Crystal, Symmetry, System, experimental value, Functional, Remark, Computed largest energy gap near the Fermi level [eV], Computed energy gap between occupied and unoccupied states [eV]
W3MoSSe7, No. 156, -, -, HSE06@PBE, -, 1.165, 1.165
HfS2, -, "neutral S vacancy in a sheet, 36-atom cell", -, PBEsol, -, 1.040, 0.000
cristobalite-type BPO4, No. 82, "neutral O self-interstitial (O_i), supercell size: 48 atoms", -, r2SCAN, -, 5.640, 5.640
In2Ga4P5As, No. 6, -, -, PBEsol, -, 0.701, 0.701
CdAlGaS4, P2, "Sb substituting for Cd (site 2 of 2), 1 in 4", -, PBE, "doubtful: the moment doesn't fit the electron count, so bands are partly filled on this k-mesh", 0.588, 0.000
SiO2, No. 46, "substitutional N on the O site (NO) (site 3 of 3), x_N = 12.5%", undoped SiO2 (phase not stated): band gap 9.0 eV (indirect), r²SCAN+D4, -, 3.880, 1.659
CaGa2P2, No. 194, "neutral H interstitial defect (H_i), supercell size: 30 atoms", -, MS2, -, 0.546, 0.000
CuBi2LaSe5, No. 156, -, -, HSEsol, -, 0.578, 0.578
GaAl2PAs2, No. 156, "neutral Al on the Ga site (AlGa), supercell size: 24 atoms", -, HSE06@PBE, -, 1.976, 1.976
Si5GeN8, No. 6, -, -, r2SCAN, -, 4.673, 4.673
MgO, -, "substitutional Au on the Mg site (AuMg), x_Au = 6.25%", "undoped MgO (rock-salt, Fm-3m): band gap 7.8 eV (approximate)", LDA, -, 1.710, 0.371
HfO2, No. 29, -, HfO2 (amorphous): band gap 5.7 eV (electron energy loss spectroscopy), LDA, -, 4.134, 4.134